Q: What does LAK on r2SCAN geometries give for an O atom (bonded to 1 In and 2 Ga; 3.73 Å from the defect) at interstitial H (charge +1; as a hydroxyl; nearest metals Ga at 2.4 Å, Ga at 2.5 Å, Ga at 2.9 Å, Ga at 2.9 Å and In at 3.4 Å) in amorphous In-Ga-Zn oxide (In:Ga:Zn = 2:3:1) (remark: such values missed their lab check; a learned potential made the glass)?
A: The electric quadrupole coupling constant C_Q of the O-17 nucleus is 5.35 MHz.

Task: estimate the BEEF-vdW + harmonic transition-state theory on rescaled rev-vdW-DF2 geometries and vibrations result for near-surface diffusion of F deeper into Ni/Si-terminated NiSi(010) (b < a < c, 1.7×10¹⁴ F atoms/cm², inward from the best on-surface site to the best site in the top 2.15 Å) (remark: not checked against measurements; rough, as the saddle is mainly a motion of other atoms; the saddle leads to a state with a displaced host atom).
Answer: log₁₀(k/s⁻¹) at 200 °C -29.6, log₁₀(k/s⁻¹) at 300 °C -22.2 and log₁₀(k/s⁻¹) at 400 °C -16.9

Task: estimate the r2SCAN result for Mg interstitial in a-Ru$_{80}$P$_{20}$ (initially placed in the largest voids and relaxed, averaged over sites) (remark: a learned potential made the glass).
Answer: Bader charge of Mg at its equilibrium site 1.60 e, Bader volume of Mg at rest 4.7 Å³, magnetic moment on Mg at its relaxed site 0 μB and separation of the magnesium atom from its closest neighbor in the relaxed state 2.49 Å

Q: What does ωB97M-V/SMD//B3LYP-D4 give for the breaking of the silicon–oxygen bond of Si(OSiH$_{3}$)(OH)$_{2}$-OH, a cluster mimicking SiO$_{2}$, by the F⁻ anion with the NH$_{4}$⁺ cation in water (3 more waters included explicitly, 1 mol dm⁻³ etchant with its components already associated, proceeds associatively) (remark: this method missed its lab check)?
A: The relative electronic energy of the product complex (separated reactants set to zero) is -47.5 kJ mol⁻¹.

Task: estimate the r2SCAN with HSE06 band edges result for vanadium replacing aluminum in yttrium aluminum garnet (Y$_{3}$Al$_{5}$O$_{12}$) (16a site, 6-fold coordinated by O, average neighbour distance 1.92 Å, at the chemical potentials giving the lowest formation energy, μ_V = -1.22 eV and μ_Al = -2.93 eV referenced to the elements) (remark: not checked against measurements).
Answer: formation energy at the VBM for charge state +2 -5.04 eV, formation energy at the VBM for charge state +1 -3.15 eV, formation energy at the VBM for charge state 0 0.04 eV, formation energy at the VBM for charge state -1 5.06 eV, formation energy at the VBM for charge state -2 11.64 eV and formation energy for E$_{F}$ in the middle of the band gap -0.03 eV

Q: What does r2SCAN give for a substitutional chlorine impurity (Cl_O) in amorphous In-Ga-Zn-O of composition In:Ga:Zn = 1:3:6 (remark: a learned potential made the glass; not checked against measurements; some of the neutral vacancies are shallow in r2SCAN, and may ionise in a larger cell)?
A: The standard deviation over sites of the Fermi level, counted upwards from the conduction band minimum, at which the ion takes two electrons and parts into a neutral O vacancy and a distant ion (charge +1) is 0.33 eV.

Task: estimate the optB86b-vdW result for an antiparallel bilayer of GaSe-type AlSe on HfSe2 midway between AbC AccA and AbC BaaB stacking (sites lettered from the bottom, anions in capitals, strained to a common lattice) (remark: not checked against measurements).
Answer: electrostatic potential jump from the vacuum below to the vacuum above 66.0 mV

Q: What does r2SCAN give for a Ga atom (neighbours O at 1.84, 1.85, 1.86 and 1.91 Å; nearest metal In at 2.92 Å; 3.78 Å from the defect) at an O vacancy holding one H (charge 0; as H on metal; the missing O was bonded to 1 In and 2 Ga; nearest metals Ga at 2.0 Å, Ga at 2.3 Å, In at 2.4 Å, In at 2.7 Å and In at 3.5 Å) in indium gallium oxide (amorphous, 1 In per 1 Ga) (remark: a learned potential made the glass; this form is never the stable one in HSE06)?
A: The s-channel spin population in the atom's projector augmented-wave sphere is 0.004 electrons, the p component of the local spin magnetization in the PAW sphere is 0.007 electrons and the n$_{d}$↑ − n$_{d}$↓ in the atom's PAW sphere is 0.001 electrons.

Task: estimate the HSE06 ΔSCF on r2SCAN geometries result for an O atom (neighbours Zn at 1.97 Å (which has 4 O), Zn at 1.97 Å (4 O), Ga at 2.00 Å (5 O), Zn at 2.08 Å (4 O); 2.56 Å from the defect) at an O vacancy (charge +2; the missing O was bonded to 4 Zn; nearest metals Zn at 1.9 Å, Zn at 2.2 Å, Zn at 2.4 Å, Zn at 2.7 Å and Zn at 2.9 Å) in In-Ga-Zn oxide (amorphous, 1:1:2 metal atomic ratio) (remark: not checked against measurements; a learned potential made the glass; without the cell's charged background, about 0.2 eV higher per unit of positive charge).
Answer: O 1s BE shift vs. mean O BE of the defect-free film 0.32 eV

Q: What does r2SCAN give for Sn at the Mo(110)/N-terminated wurtzite AlN(000$\bar{1}$) coincidence interface (1 solute per 0.84 nm², 6:5 surface unit cell match, twist angle 19.5°, AlN strain 1.4% and -0.6%) (remark: not checked against measurements; an idealized interface, with no sites tried inside the AlN; includes a transfer of charge that parted faces wouldn't have)?
A: The free-surface segregation energy of a solute from a substitutional site in bulk Mo to the AlN fracture surface (negative if bound) is -3.68 eV.

Task: estimate the rev-vdW-DF2 result for an ordered monolayer of the carboxylic acid C13H10O2 (R-COOH → RCOO* + ½ H2, R = biphenyl-4-yl) on bare Au(111) (3.92 molecules per nm², 2 per cell) (remark: this kind of calculation missed its lab check; without the herringbone reconstruction).
Answer: z$_{max}$(molecules) − z$_{max}$(uncoated surface), excluding H atoms 10.9 Å

Task: estimate the B3LYP-D4/C-PCM with no outer waters result for the monoanion [As(C$_{2}$H$_{4}$NO$_{2}$)(OH)$_{3}$]⁻ in water solution (seesaw, singlet, ligand bound by 1 amine N; ligand, in any protonation state: glycinate).
Answer: length of the bond between As and the amine N of the ligand 2.640 Å, minimum As–OH bond distance 1.802 Å and largest As–O(hydroxido) bond distance 1.869 Å